Computed values

OH-terminated α-cristobalite SiO₂(101), 4.9 single SiOH/nm², reaction O-MoCl4* + MeOH → O-MoCl3(OMe)* + HCl (co-reactant's ligand exchange; following O-H* + MoCl5 → O-MoCl4* + HCl; the grafted Mo is bonded to one O of the surface), 1.63 nm² surface cell / HSE06-D3(BJ)//r2SCAN+rVV10 (remark: r2SCAN+rVV10 missed its lab check on barriers; the saddle may be that of another motion) / activation barrier relative to the adsorbed state 0.77 eV / apparent barrier referenced to separated reactants -0.25 eV / Ea,rev (from adsorbed products) 0.06 eV / overall energy barrier including desorption (largest rise from any state to a later one) 1.25 eV
otherwise bare Si(001)-(2×1) strained −1.5% in plane, reaction SiH2* → SiH* + H* (decomposition of an adsorbed fragment; the group's H moves to a surface Si atom that is bonded to its site) bridging neighbouring atoms of two dimers in one row (Si and Si), 2.29 nm² surface cell / HSE06-D3(BJ)//r2SCAN+rVV10 (remark: r2SCAN+rVV10 missed its lab check on barriers; a spin crossing wasn't calculated; a state with two lone dangling bonds may have a lower, spin-polarized form) / activation barrier 1.08 eV
otherwise H-covered Si(001) with a (2×1) reconstruction, reaction GeH3* → GeH* + H2(g) (elimination from an adsorbed fragment; the group's H leaves with one of its own H atoms) at the two atoms of one dimer (Ge-GeH3 and Ge-H), 2.36 nm² surface cell / ωB97M-V//r2SCAN+rVV10 (remark: not checked against measurements; a lower path may exist) / activation barrier 2.01 eV / Ea,rev (from adsorbed products) 0.67 eV